Computed values

Crystal & Symmetry & Functional & Remark & ΔH$_f$ [eV/atom] \\
\hline
LaSc$_2$Mg$_3$ & P4/mmm, #123 & PBEsol & - & 0.0 \\
ScZn2Al3 & P6/mmm & r2SCAN-L & - & -0.1 \\
Y3AgGa2 & P4/mmm & PBEsol & - & -0.5 \\
CdZrAg & P63/mmc & PBEsol & - & -0.2 \\
Y$_3$AlN & Pm$\bar{3}$m, #221 & PBEsol & - & -1.0 \\
Zr$_2$Sn$_3$S$_7$Se$_3$ & P3m1, #156 & rVV10 & - & -0.9 \\
Sn$_3$MgO$_4$ & Amm2, #38 & LAK & doubtful: it includes the strain energy of another functional's geometry & -1.7 \\
Ag2CdGeSe3Te & Cm & LDA & - & -0.2 \\
ZnAlB$_4$ & Immm, #71 & HSE06 & doubtful: it includes the strain energy of another functional's geometry & 0.1 \\
FrAgS & Cmcm, #63 & rMS-RPBEl & - & -0.7 \\
CoNiZnSi & F$\bar{4}$3m, #216 & LDA & doubtful: it includes the strain energy of another functional's geometry & -0.4 \\
W$_8$AlC$_3$ & P422, #89 & MS2 & doubtful: it includes the strain energy of another functional's geometry & 0.5 \\
ordered Zr$_{0.5}$Hf$_{0.5}$Ir$_3$ & P4/mmm, #123 & HSE06 & doubtful: it includes the strain energy of another functional's geometry & -0.9 \\
Ti$_2$NbC$_2$ & C2/c, #15 & PBEsol & - & -0.8 \\
Pd$_2$AgZn & Fm$\bar{3}$m, #225 & MACE-MPA-0 (machine-learned potential) & - & -0.3 \\
RbNaCdSnS$_4$ & I$\bar{4}$, #82 & PBEsol & - & -0.8 \\